{"compound": "MoPt3", "space_group": "Pm-3m", "system": "+1.5% biaxial strain in the (001) plane, other dimensions held", "method": "r²SCAN", "calculated energy gap [eV]": 0.0}
{"compound": "Cu8V", "space_group": "I4/mmm", "method": "PET-OMat-S (machine-learned potential)", "E_f [eV per atom]": 0.1}
{"compound": "Co2Se", "space_group": "Cmcm", "method": "rev-vdW-DF2", "calculated energy gap [eV]": 0.0}
{"compound": "In9GaPb2", "space_group": "P4/mmm", "method": "LDA", "remark": "doubtful: it includes the strain energy of another functional's geometry", "E_f [eV per atom]": 0.0}